Computed values

Compound & Functional & Remark & Inverse interface capacitance 1/C_i (ions frozen) [m²/F] & Clamped-ion EOT penalty [Å] \\
\hline
Fd-3m C(111) on Fm-3m TiC(100) & r2SCAN+rVV10 & an idealized interface; this method failed its lab check & -3.1 & -1.1 \\
WC(10-10) (P-6m2) with a BaTiO3(100) (P4mm) (distorted by relaxation) overlayer & r2SCAN+rVV10 & an idealized interface; this method failed its lab check & -0.4 & -0.1 \\
Fm-3m MgO(100) on Pm-3m FeCo(110) & r2SCAN+rVV10 & an idealized interface; this method failed its lab check & -1.1 & -0.4 \\
Ta(100) (Im-3m) with a Si2N2O(010) (Cmc21) overlayer & r2SCAN+rVV10 & an idealized interface; this method failed its lab check & -1.3 & -0.4 \\
Cu(111) (Fm-3m) with a BaF2(111) (Fm-3m) overlayer & r2SCAN+rVV10 & an idealized interface; this method failed its lab check & -0.5 & -0.2 \\
Ru(0001) (P63/mmc) with a SiC2N4(111) (Pn-3m) (distorted by relaxation) overlayer & r2SCAN+rVV10 & an idealized interface; this method failed its lab check & -4.7 & -1.6 \\
TiAl(101) (P4/mmm) with an YScO3(110) (Pnma) overlayer & r2SCAN+rVV10 & an idealized interface; this method failed its lab check & -1.4 & -0.5 \\
Mo(100) (Im-3m) with a ZrO2(001) (P42/nmc) overlayer & r2SCAN+rVV10 & an idealized interface; this method failed its lab check & -1.6 & -0.6 \\
ZrN(100) (Fm-3m) with a HfO2(001) (P42/nmc) (distorted by relaxation) overlayer & r2SCAN+rVV10 & an idealized interface; this method failed its lab check & 0.2 & 0.1 \\
P42/nmc HfO2(100), distorted by relaxation, on Fm-3m Au(110) & r2SCAN+rVV10 & an idealized interface; this method failed its lab check & 2.5 & 0.9 \\
Pnma LaLuO3(111) on P63/mmc Ru(10-11) & r2SCAN+rVV10 & an idealized interface; this method failed its lab check & -0.5 & -0.2 \\
Fm-3m CaF2(111) on graphene & r2SCAN+rVV10 & an idealized interface; this method failed its lab check & 11.2 & 3.9 \\